Pt on Si's site in 4H-SiC (space group P63mc) (in its lowest form at each charge) was studied in DD-r2SCAN (remark: the spin is unsure; not checked against measurements), where its transition level above valence band (+1/0) equals 1.33 eV, its pressure coefficient of the transition level's height above the valence band (+1/0) equals 5 meV/GPa and its pressure coefficient of the transition level's depth below the conduction band (+1/0) equals -2 meV/GPa.